DFT results

r2SCAN+rVV10 predicts that Sn₂GaSb in I4̄2m, No. 121 has a formation energy of -0.08 eV/atom.
r2SCANh gives LiAgBeSiS4 in Pc a formation energy of -0.97 eV/atom.
r2SCAN gives Cu2Ti2O5 in P2 a formation energy of -2.35 eV/atom.
r2SCAN+rVV10 gives chalcopyrite SnZnN₂ in I4̄2d, No. 122 a formation energy of -0.14 eV/atom.
r2SCAN gives ordered MgIn₁.₂₅Ga₀.₇₅ in P4̄3m, No. 215 a formation energy of -0.12 eV/atom.
r2SCAN gives Al₃SbTe₃ in R3m, No. 160 a formation energy of -0.43 eV/atom.
r2SCAN+U gives NiCu₂O₃ in P2/c, No. 13 a formation energy of -0.94 eV/atom.
r2SCAN predicts that Ni₂Mo₃Si₃ in Cmcm, No. 63 has a formation energy of -0.40 eV/atom.
r2SCAN gives FeBaTe₃ in P1̄, No. 2 a formation energy of -0.69 eV/atom.
r2SCAN predicts that Ta₃N₂ in I4/mmm, No. 139 has a formation energy of -1.02 eV/atom.
r2SCAN predicts that Sc2VON2 in P-3m1 has a formation energy of -2.33 eV/atom.
r2SCAN+U gives Ni₃SrO₆ in C2/m, No. 12 a formation energy of -1.40 eV/atom.
r2SCAN gives Ir₂FeTi in Fm3̄m, No. 225 a formation energy of -0.55 eV/atom.
PBEsol predicts that Cu₄Pd₅Ni₃ in P4/mmm, No. 123 has a formation energy of -0.04 eV/atom.
PBEsol gives HfTa2W4 in R-3m a formation energy of -0.04 eV/atom.
r2SCAN+rVV10 gives MoSn₂Te₅ in P3̄m1, No. 164 a formation energy of -0.14 eV/atom.
PBEsol gives SnZn₂Co in P4₂/mnm, No. 136 a formation energy of -0.02 eV/atom.
HSE06 predicts that BaGe₂ in P4₃32, No. 212 has a formation energy of -0.53 eV/atom.
r2SCAN predicts that NiLiB in P2₁/c, No. 14 has a formation energy of -0.35 eV/atom.
r2SCAN predicts that HfF in Pm3̄m, No. 221 has a formation energy of -1.83 eV/atom.
r2SCAN predicts that CoSe₂ in Pnma, No. 62 (NM calculation) has a formation energy of -0.31 eV/atom. As measured, CoSe2 (Pa-3) has a formation enthalpy of -105.5 kJ/mol, or -0.3645 eV/atom (298.15 K, selected mean of calorimetric and electrochemical cell values).
r2SCAN+rVV10 predicts that Zr₂YTe₃ in Pmm2, No. 25 has a formation energy of -1.21 eV/atom.
r2SCAN predicts that WVCoN₄ in I4̄, No. 82 has a formation energy of -0.38 eV/atom.
r2SCAN predicts that SnCa₂ in P6̄2m, No. 189 has a formation energy of -0.74 eV/atom.
r2SCAN gives Y4O5 in P2 (no spin) a formation energy of -3.53 eV/atom.
r2SCAN gives Cu₂RhTi₂Ge₂Si₂ in P4/nmm, No. 129 a formation energy of -0.46 eV/atom.
HSE06 predicts that ordered Ga₀.₇₅Al₀.₂₅N in I4̄2m, No. 121 has a formation energy of -0.78 eV/atom.
r2SCAN+rVV10 gives Be₄P₂Te in P4₂/nmc, No. 137 a formation energy of -0.32 eV/atom.
r2SCAN gives Fe₂LaGe₂ in I4/mmm, No. 139 a formation energy of -0.44 eV/atom.
r2SCAN gives Cu2ZnGe2 in P-3m1 a formation energy of 0.08 eV/atom.
r2SCAN gives Ti₉N in P3̄m1, No. 164 a formation energy of -0.38 eV/atom.
r2SCAN+rVV10 gives Ir2MoO7 in P-1 a formation energy of -1.38 eV/atom.